DFT (PBEsol) gives a sheet of Sb2Se3 a formation energy per atom of -0.24 eV atom⁻¹.

DFT (PBEsol) gives monoclinic Pd3PtNi8 in C2/m, No. 12 a volume per atom of 12.0 Å³ per atom.

DFT (PBEsol) predicts that cubic lead(II) chloride in Fm-3m, No. 225 has a calculated Eg (direct) of 3.858 eV. Measurements on PbCl2 (orthorhombic, Pnma) find a band gap of 4.88 eV (298 K).

optB88-vdW gives orthorhombic ordered Ta0.5Nb0.5C in Pmm2, No. 25 (on the lattice of TaNbN2) a calculated electronic band gap of 0.00 eV.

DFT (PBE) predicts that monoclinic Sb4Bi3Br3 in C2/m, No. 12 (at 1 GPa) (remark: doubtful) has a density of states within about 0.2 eV of the Fermi energy of 0.449 states/eV per atom.

DFT-LDA predicts that monoclinic ordered Hf0.75Zr0.25O2 in C2/m, No. 12 has an a-axis length of 9.574 Å, a unit-cell parameter b of 6.385 Å, a lattice constant c of 4.787 Å, a density of 8.565 g/cc, a mean nearest-neighbor separation of 2.063 Å and a conventional unit cell angle β of 90.06 deg.

Stillinger-Weber (force field) predicts that monoclinic Cd4HgZnS6 in Cm, No. 8 has a volume per atom of 24.0 Å³ per atom.

DFT (PBEsol) gives TiS in P63/mmc (+1.5% uniaxial strain along [11-20]) a lattice constant c of 6.394 Å, a density of 4.612 g/cc, a mean nearest-neighbor separation of 2.448 Å, a minimum first-shell coordination distance d_min of Ti of 2.448 Å, a longest Ti bond length in the first coordination shell of 2.457 Å and an avg. transverse strain εT of -0.412 %. Experiment gives unstrained TiS (NiAs type, P63/mmc) a = 3.3, c = 6.44 Å (low-temperature form). Experiment gives unstrained TiS (hexagonal, P63/mmc) a density of 4.46 g/cm³ (theoretical density).